DFT results

[r²SCAN+rVV10 with HSE06 band edges] orthorhombic Ca3SiO(100)/tetragonal SnO2(110) heterojunction: valence band step from SnO2 to Ca3SiO = 3.52 eV, conduction band step from SnO2 to Ca3SiO = 1.22 eV